Simulation summary

amorphous InGaZnO4 generated with a cooling rate of 3 K/ps, O atom (bonded to 3 In and 1 Ga; 3.23 Å from the defect) at an O vacancy (charge 0; the missing O was bonded to 2 In and 1 Ga; nearest metals Ga at 1.6 Å, In at 1.8 Å, In at 2.4 Å, Ga at 3.3 Å and Zn at 3.4 Å) by r²SCAN (remark: such values missed their lab check; a learned potential made the glass) => electric quadrupole coupling constant C_Q of the O-17 nucleus 4.20 MHz, quadrupolar asymmetry 0.38